Calculated properties

When PbCd3C4O12 in R32, #155 is calculated with r²SCAN, the average QTAIM atomic volume of Pb is 21.2 Å3, the average QTAIM atomic volume of Cd is 14.7 Å3, the average QTAIM atomic volume of C is 3.2 Å3 and the average QTAIM atomic volume of O is 14.3 Å3.

When InCsO2 in I-42d, #122 is calculated with r²SCAN, the first-neighbor distance r(In–O) is 2.06 Å and the first-neighbor distance r(Cs–O) is 3.04 Å.

We ran r²SCAN on Pd3RhSi4 in Pm, #6 and found that its Drude plasma frequency is 4.62 eV, its rms electron group velocity at EF is 7.36 ×10⁵ m/s, its resistivity–mean free path product (ρλ) is 17.5 ×10⁻¹⁶ Ω m², its lowest Drude plasma frequency is 3.38 eV, its plasma frequency along the direction where it is highest is 5.21 eV and its ρ × λ (best axis) is 13.5 ×10⁻¹⁶ Ω m².

We ran r2SCAN+U on U3MnRb2O11 in R-3c, #167 and found that its electron occupation of the 4p subshell per rubidium atom is 5.9, its normalized first moment of the occupied Rb 4p projected density of states about the VBM is -9.24 eV, its electron occupation of the 3d subshell per manganese atom is 5.1, its normalized first moment of the occupied Mn 3d projected density of states about the VBM is -2.16 eV, its electron occupation of the 6d subshell per uranium atom is 1.7 and its normalized first moment of the occupied U 6d projected density of states about the VBM is -3.77 eV.

We ran r²SCAN on V2Nb3Ge3 in P6_3/mcm, #193 and found that its electron occupation of the 4p subshell per germanium atom is 3.0 and its Ge 4p-band center vs. EF (occupied states) is -3.75 eV.

We ran r²SCAN on La2Ag3Au in Pmm2 and found that its absorptive part of the interband relative permittivity at 0.5 eV is 52, its absorptive part of the interband relative permittivity at 0.75 eV is 46, its absorptive part of the interband relative permittivity at 1 eV is 43, its absorptive part of the interband relative permittivity at 1.25 eV is 37, its absorptive part of the interband relative permittivity at 1.5 eV is 18 and its absorptive part of the interband relative permittivity at 2 eV is 7.9.

We ran r2SCAN+rVV10 on Ca3PbPo4 in Pmmm and found that its atomic volume is 35.0 Å^3/atom.

When InZn2Sc in P4/mmm, #123 is calculated with r²SCAN, the first-neighbor distance r(Sc–Zn) is 2.95 Å and the first-neighbor distance r(Zn–In) is 2.95 Å.